{"compound": "amorphous HfO2 with 6.7 OH/nm²", "system": "reaction [C6H6N]* + HfCl4 → Cl* + [C6H6N]HfCl3 at a full inhibitor layer of aniline (bound by aniline + OH* → C6H6N* + H2O; 4.2 per nm²), supercell area of 1.19 nm²", "method": "r2SCAN+rVV10", "remark": "not checked against measurements; one patch of a glass that a learned potential made", "reaction energy to the adsorbed products, relative to the separated reactants [eV]": -0.91, "energy of the separated products relative to the separated reactants [eV]": 0.02}
{"compound": "the reaction AlCl2* → AlCl* + Cl* on Al/Co-terminated CoAl(110)", "method": "rev-vdW-DF2", "remark": "this method missed its lab check", "activation energy (E_a) relative to the adsorbed reactant state [eV]": 0.19}
{"compound": "the gas-phase reaction Al(CH3O)Cl2 → Al(HCHO)Cl + HCl", "method": "rev-vdW-DF2//PBE0-D3(BJ)", "remark": "not checked against measurements", "ΔH_rxn at 298 K [kJ mol⁻¹]": 354.5}
{"compound": "first transition state in the aqueous cleavage of the Si-O bond of SiF3-OSO2OH (a cluster model of SiO2 in sulfuric acid) by acid hydrolysis with H3O⁺", "system": "3 further explicit waters, etchant at 1 mol/L, associative path; at this point: Si-O forms", "method": "B3LYP-D4/C-PCM", "Si–O distance to the leaving group [Å]": 1.639, "imaginary frequency magnitude [cm^-1]": 139, "forming Si–O bond distance [Å]": 2.244, "angle of the bond being formed to the leaving-group bond [deg]": 79}
{"compound": "loss of Cl⁻ from BCl3(PH3) on gas-phase electron attachment to leave neutral BCl2(PH3)", "method": "ωB97M-V//ωB97X-D3(BJ)", "remark": "not checked against measurements", "thermochemical reaction threshold ΔE(0 K) [eV]": 0.91}
{"compound": "alpha-quartz SiO2", "space_group": "P3221", "system": "interstitial Si, net spin 1 μB at charge +3 and 0 μB at charge +2", "method": "r²SCAN", "remark": "one charge is never the lowest (negative U); an unsure charge correction; such barriers missed their lab check, and real ones can be far lower", "Marcus barrier for electron capture in charge state +3 [eV]": 2.30, "classical hole capture barrier at charge +2 from the configuration coordinate diagram [eV]": 0.14, "Marcus activation energy for hole capture by the defect in charge state +2 [eV]": 0.12}
{"compound": "a-SiCN:H with 39 at.% H (modeled as Si36N22C28H54)", "system": "reaction Si-N + CH3OH → Si-OCH3 + H-N of one molecule with one Si-N bond, one typical site: 1.76 Å bond, attacked Si with 4 N neighbors, leaving N with 1 H and 2 Si neighbors, angles to the bond 112° and 113°", "method": "r2SCAN+rVV10", "remark": "this method missed its lab check on reaction energies; the glass is a bond-switching model; other bonds change too", "Gibbs energy of reaction Δ_rG (25 °C, all partial pressures 1 bar) [eV]": 1.77, "Gibbs energy of reaction Δ_rG (400 °C, all partial pressures 1 bar) [eV]": 2.55, "Gibbs energy of reaction Δ_rG (900 °C, all partial pressures 1 bar) [eV]": 3.55}
{"compound": "LaPd2Al2", "space_group": "P4/nmm", "system": "r2SCAN-optimized geometry", "method": "r2SCAN + spin-orbit coupling", "Fermi velocity averaged over the Fermi surface [×10⁵ m/s]": 4.66}
{"compound": "one H2 molecule on free-standing pristine monolayer 1H-TaS2", "system": "dissociated and chemisorbed", "method": "rev-vdW-DF2", "remark": "one such state, which may not be the lowest", "distance between the center of mass and the sheet midplane [Å]": 0.00, "Bader charge of the molecule's atoms together [e]": -0.84, "minimum distance between H of the molecule and Ta of the sheet [Å]": 1.89, "H-H distance between the molecule's formerly bonded atoms [Å]": 3.323, "maximal single-atom displacement in the host sheet [Å]": 0.07, "total spin magnetic moment [μB]": 0.00}
{"compound": "benzene adsorbed on bare Cu2O(111)", "system": "coverage 0.81 per nm², intact", "method": "r2SCAN+rVV10", "net charge of the adsorbed species by Bader partitioning [e]": 0.04, "adsorbate-induced shift of the vacuum level [eV]": -0.63}
{"compound": "bare Ru(0001)", "system": "band of the rock of CH3 bonded to Si (mixed with the rock of CH3 bonded to Ru and Si; one mode per cell) at the reacting site before the step Cl* + SiMe3* → SiMe3Cl (earlier: SiMe3Cl dissociates at its bond to Cl), 1.0 nm² cell", "method": "rev-vdW-DF2", "remark": "such values missed their lab check in r2SCAN+rVV10", "harmonic vibrational wavenumber ν̃ [cm^-1]": 803}
{"compound": "W", "space_group": "Im-3m", "system": "W-site Sn impurity at the edge dislocation (b = 1/2⟨111⟩), Burgers vector b = 1/2⟨111⟩, ξ = ⟨112⟩, glide on (110), linear defect density of 1 per 7.7 Å", "method": "RPBE on PBEsol geometries", "remark": "the same calculation in r2SCAN missed its lab check", "segregation energy to the dislocation, sign chosen so that positive means attraction [eV]": 1.64}